- clean NiAl(110) slab, surface Al atom (bonded to 6 Ni and 4 Al, and to F of the adsorbate; 0.1 Å above the adsorbate-free surface's top heavy atom) beside intact adsorbed TiF4, coverage 1.08 per nm²: RPBE ΔSCF on r²SCAN+rVV10 geometries (remark: its lab check passed, but had no case like this; its calibration, in a metal, may not carry over) Fermi-referenced Al 2p3/2 XPS binding energy calibrated to a single measured peak 73.02 eV
- single gas-phase pair of neutral K and Zr atoms, lowest electronic state found, relative to the separate atoms: scalar-relativistic MP2 (remark: not checked against measurements) E_int at R = 2.6 Å 0.334 eV, E_int at R = 2.8 Å 0.041 eV
- SiH3F adsorbed on the (131) surface of C54-phase TiSi2 with mixed Si/Ti termination (lattice parameters a < b < c): detailed balance with unit sticking on r²SCAN+rVV10//rev-vdW-DF2 (remark: the same calculation in rev-vdW-DF2 missed its lab check on binding energies) base-10 logarithm of the desorption rate constant in s⁻¹ at 200 °C 2.0, base-10 logarithm of the desorption rate constant in s⁻¹ at 300 °C 4.5, base-10 logarithm of the desorption rate constant in s⁻¹ at 400 °C 6.3
- a Ti vacancy in a stack of orthorhombic Hf0.5Zr0.5O2 between TiN(111) electrodes, in the electrode's outer plane at interface 1, at a site bonded to 3 N + 1 O + 1 Zr, 6.3×10¹³ per cm²: GGA-PBEsol (remark: one site in one model; the defect moves or rebonds away from this site; includes another atom's leaving its site; includes a wider rearrangement of the stack; not checked against measurements) formation energy at the electrode's Fermi level (against hcp Ti) 1.07 eV
- aqueous Si(OH)3-OSn(OH)3, before any attack on the bond shown by the dash: ωB97M-V/SMD//B3LYP-D4 Wiberg bond order between the central Si and the leaving O 0.76, IAO charge on the central Si atom 1.94 e, IAO partial charge of the leaving oxygen atom -1.03 e, highest occupied orbital eigenvalue εH -11.236 eV, LUMO energy (may be a diffuse state) -0.272 eV
- bare Cu(111), inhibitor layer of butanethiol (bound by BuSH → C4H9S* + ½ H2), 1.48 nm² cell: RPBE//r²SCAN+rVV10 (remark: r2SCAN+rVV10 missed its lab check on layers' densities and losses) saturation density of molecules, until sites are exhausted or further molecules bind over 1.1 eV more weakly than the first 6.1 molecules per nm²
- interstitial H in amorphous In-Zn-O with an In/Zn atomic ratio of 5/1, charge +1, as a hydroxyl whose O is bonded to Zn at 2.02 Å, In at 2.18 Å, In at 2.37 Å, with the next O 1.79 Å from H: r²SCAN (remark: a learned potential made the glass; this method's wavenumbers just missed their lab check) harmonic O-H stretching frequency 3191 cm^-1, O–H bond distance 0.992 Å, Bader charge on H 0.61 e
- β-Si3N4(0001) surface with 6.0 NH2 and 6.0 NH groups per nm², Ti atom (in C6H23HfN6Ti; bonded to 5 N) of the adsorbed product of the step Hf-N-H* + Ti(NMe2)4 → Hf-N-Ti(NMe2)3* + HNMe2 (earlier: HfCl4 binds at N-H and loses Cl as HCl, then NH3 replaces the grafted group's Cl with NH2, releasing HCl (three times)), coverage 0.67 per nm²: r²SCAN+rVV10 (remark: the product may have lower forms) shortest Ti–N bond length 1.94 Å, maximum Ti–N bond length 2.38 Å, height relative to the topmost heavy atom of the surface before adsorption 3.1 Å
- amorphous InZnO_x (In/Zn = 1/5), Zn atom (bonded to 4 O; 3.94 Å from the defect) at an O vacancy holding one H (charge +1; as H on metal; the missing O was bonded to 3 In; nearest metals In at 2.1 Å, In at 2.2 Å, In at 2.9 Å, In at 3.5 Å and Zn at 3.6 Å): LAK on r²SCAN geometries (remark: such values missed their lab check; a learned potential made the glass) zinc-67 quadrupolar coupling C_Q -16.9 MHz
- Ru2Si (Pnma, No. 62), jump of one host Ru atom into a neighboring Ru vacancy, 2.76 Å jump with fractional vector -0.18, -0.5, -0.22, from the 4c Ru site whose nearest neighbor is Si at 2.45 Å to the 4c Ru site whose nearest neighbor is Si at 2.44 Å: RPBE (remark: not checked against measurements) energy barrier Eb 1.64 eV, backward hop barrier 1.46 eV
- MoO(OH) adsorbed on Mo(321): optB88-vdW//rev-vdW-DF2 (remark: the same calculation in rev-vdW-DF2 missed its lab check) formation energy E_f with respect to solid molybdenum and gaseous H2O and H2 -2.97 eV
- gaseous ZnEt(iPr), name: ethyl(isopropyl)zinc: PBE0-D3(BJ)//ωB97X-D3(BJ) IP_vert 8.12 eV
- tantalum (Im-3m, No. 229), randomly placed interstitial H atoms, 3.0 per 100 lattice sites, atoms at rest, averaged over directions: PBEsol + Kubo-Greenwood (remark: not checked against measurements) residual electrical resistivity 2.3 uOhm cm, specific residual resistivity of the defects ρ0/c 0.77 μΩ cm per % of sites
- gas-phase reaction ReO3(NEt2) → ReO3 + NEt2: CCSD(T)//PBE0-D3(BJ) (remark: not checked against measurements) bond dissociation enthalpy, ΔH_298 356.5 kJ/mol
- gas-phase dissociative electron attachment e⁻ + Hf(tBu)Cl3 → HfCl3 + tBu⁻: ωB97M-V//ωB97X-D3(BJ) (remark: not checked against measurements) minimum energy thermochemically required for the reaction at 0 K 3.13 eV
- transformation of CH3C(O)OOH plus GeF3(GeH3) into CH3COOH plus GeF3(OGeH3) under aqueous conditions, undissociated molecules at 1 mol/L in pure water, no explicit solvent: LC-ωPBE-D3(BJ)/SMD//B3LYP-D4 (remark: checked against only a few measurements) Gibbs free energy of reaction at 25 °C -336.0 kJ/mol
- aqueous [Ce(OH)(H2O)7]²⁺, dodecahedral, doublet: ωB97M-V/SMD//B3LYP-D4 with no outer waters highest occupied orbital eigenvalue εH -8.641 eV, LUMO energy (may be a diffuse state) 0.228 eV, implicit-solvent free energy of solvation -938.0 kJ/mol, dipole moment (origin at the center of mass) 11.41 D
- a-HfO2 surface terminated by OH (6.7 nm⁻²), with Ru(dmbd)(CO)2 chemisorbed through loss of CO from Ru(dmbd)(CO)3, H2 adsorbed, 1.19 nm² cell, gas at 10 Pa: transition-state theory on rev-vdW-DF2//r²SCAN+rVV10 (remark: not checked against measurements; one patch of a glass that a learned potential made; the precursor's own reaction is doubtful) log10 of the equilibrium fractional coverage by the intact molecule at 250 °C, ignoring reactions -7.9
- amorphous Ga2O3, O atom (neighbours Ga at 1.83 Å (which has 4 O), Ga at 1.92 Å (5 O), Ga at 1.93 Å (4 O)), defect-free, quenched sample 2, 1 eV broadening, energy scale calibrated to ZnO's measured peak: LAK with a full core hole on r²SCAN geometries (remark: such values missed their lab check; a learned potential made the glass) O K-edge onset energy (σ = 0.25 Mb) 532.80 eV, absorption-weighted mean photon energy ⟨E⟩ at the O K edge from 528 to 548 eV 539.09 eV, O K-edge NEXAFS peak position (1st of 4) 534.2 eV, absorption peak position E_peak at the O K edge (peak 2 of 4) 536.8 eV, energy position of peak 3 of 4 in the O K-edge absorption spectrum 538.7 eV, photon energy of the 4th of 4 absorption maxima at the oxygen K edge 546.3 eV
- reaction Ru(PhEt)(chd)* → Ru(cyclo[CH2CHCHCHCHCH])(PhEt)* + H* on Ru(10-15), PhEt: ethylbenzene, chd: 1,3-cyclohexadiene: harmonic transition-state theory on optB88-vdW//rev-vdW-DF2 (remark: the same calculation in rev-vdW-DF2 missed its lab check on barriers; a bond is so stretched that an adsorbate may be little more than its pieces) base-10 logarithm of the forward reaction rate constant in s⁻¹ at 200 °C 10.8, base-10 logarithm of the forward reaction rate constant in s⁻¹ at 300 °C 11.2, base-10 logarithm of the forward reaction rate constant in s⁻¹ at 400 °C 11.5
- amorphous InGaZnO4 of low density (4.75 g/cm³), In atom (bonded to 5 O; 3.98 Å from the defect) at an O vacancy holding one H (charge +1; as H on metal; the missing O was bonded to 2 In, 1 Ga and 1 Zn; nearest metals Zn at 2.1 Å, Ga at 2.2 Å, In at 2.6 Å, In at 2.7 Å and Ga at 3.3 Å): r²SCAN (remark: not checked against measurements; a learned potential made the glass; without the cell's charged background, about 0.2 eV higher per unit of positive charge; with the core hole its sign may differ) initial-state contribution to the In 1s binding energy shift from the average over In atoms in the defect-free film 0.25 eV, initial-state In 1s core-level binding energy shift relative to the same atom in the defect-free structure 0.09 eV
- Al(N(CH3)2)3F* → Al(N(CH3)2)2F* + N(CH3)2* on the Al/Rh-terminated RhAl(110) surface: rev-vdW-DF2 (remark: this method puts whole depositions too far uphill) reaction energy at infinite separation of the adsorbed species -0.47 eV
- the gas-phase dissociative ionization e⁻ + InFI2 → InFI + I⁺ + 2 e⁻: B2GP-PLYP-D3(BJ)//ωB97X-D3(BJ) (remark: not checked against measurements) minimum energy thermochemically required for the reaction at 0 K 12.84 eV
- MoSSe-on-WSe2 heterobilayer in AbA BaB registry (S-Mo-Se with S at the interface), sites lettered from the bottom, anions in capitals, strained to a common lattice: rev-vdW-DF2 in Quantum ESPRESSO on VASP's geometries (remark: not checked against measurements; a Janus layer's step is sensitive to this code's pseudopotentials) electrostatic potential of the top vacuum region relative to the bottom one 539.1 mV